MgBe2Zn2Se5 in R3m
functional: DFT-PBEsol
elastic constant C13: 38.37 GPa
elastic constant C33: 134.5 GPa
elastic constant C44: 20.36 GPa
Poisson's ratio (Hill average): 0.313
longitudinal speed of sound in a polycrystal: 4.732 km/s
transverse speed of sound in a polycrystal: 2.469 km/s

CaPtBr₆ in R-3
functional: DFT-PBEsol
elastic constant C13: 22.17 GPa
elastic constant C33: 48.53 GPa
elastic constant C44: 15.23 GPa
Poisson's ratio (Hill average): 0.309
longitudinal speed of sound in a polycrystal: 2.849 km/s
transverse speed of sound in a polycrystal: 1.497 km/s

LaPdCu₂ in R3m
functional: DFT-PBEsol
elastic constant C13: 60.18 GPa
elastic constant C33: 132.5 GPa
elastic constant C44: 22.39 GPa
Poisson's ratio (Hill average): 0.353
longitudinal speed of sound in a polycrystal: 3.942 km/s
transverse speed of sound in a polycrystal: 1.879 km/s

Sr₂CuZn in R3m
functional: DFT-PBEsol
elastic constant C13: 11.41 GPa
elastic constant C33: 27.58 GPa
elastic constant C44: 6.71 GPa
Drude plasma energy (mean over directions): 4.191 eV
Drude plasma energy (in the basal plane): 4.299 eV
Drude plasma energy (along c): 3.965 eV

MgPbS₂ in P6₃mc
functional: DFT (LDA)
elastic constant C13: 34.66 GPa
elastic constant C33: 109.2 GPa
elastic constant C44: 8.87 GPa
Poisson's ratio (Hill average): 0.383
longitudinal speed of sound in a polycrystal: 3.722 km/s
transverse speed of sound in a polycrystal: 1.623 km/s

Ti₂GaC in R3m
functional: DFT-PBEsol
elastic constant C13: 66.74 GPa
elastic constant C33: 284.0 GPa
elastic constant C44: 100.1 GPa
Poisson's ratio (Hill average): 0.200
longitudinal speed of sound in a polycrystal: 7.340 km/s
transverse speed of sound in a polycrystal: 4.493 km/s

MgInAlO₄ in R3m
functional: DFT-PBEsol
elastic constant C13: 115.3 GPa
elastic constant C33: 268.0 GPa
elastic constant C44: 70.03 GPa
Poisson's ratio (Hill average): 0.323
longitudinal speed of sound in a polycrystal: 7.261 km/s
transverse speed of sound in a polycrystal: 3.714 km/s

Au₂BrI in P-42₁m
functional: rVV10
elastic constant C13: 17.50 GPa
elastic constant C33: 28.13 GPa
elastic constant C44: 8.57 GPa
Poisson's ratio (Hill average): 0.346

Ca3BAsO3 in P63/mmc
functional: DFT-PBEsol
elastic constant C13: 30.32 GPa
elastic constant C33: 101.7 GPa
elastic constant C44: 35.74 GPa
Poisson's ratio (Hill average): 0.225
longitudinal speed of sound in a polycrystal: 6.381 km/s
transverse speed of sound in a polycrystal: 3.803 km/s

Nb2MoNi in P4/mmm
functional: DFT-PBEsol
elastic constant C13: 144.3 GPa
elastic constant C33: 329.4 GPa
elastic constant C44: 49.95 GPa
Drude plasma energy (mean over directions): 5.144 eV
Drude plasma energy (in the basal plane): 4.999 eV
Drude plasma energy (along c): 5.422 eV

Ni3CuAl2 in P3m1
functional: DFT-PBEsol
elastic constant C13: 99.90 GPa
elastic constant C33: 290.0 GPa
elastic constant C44: 51.79 GPa
largest spin moment on one atom: 0.213 μB
Poisson's ratio (Hill average): 0.335
longitudinal speed of sound in a polycrystal: 5.788 km/s

δ-AuSn in P6₃/mmc
functional: DFT-PBEsol
elastic constant C13: 65.83 GPa
elastic constant C33: 168.6 GPa
elastic constant C44: 28.15 GPa
Poisson's ratio (Hill average): 0.381
longitudinal speed of sound in a polycrystal: 3.233 km/s
transverse speed of sound in a polycrystal: 1.417 km/s
experiment: Poisson's ratio = 0.3 (δ, bulk specimen, resonance)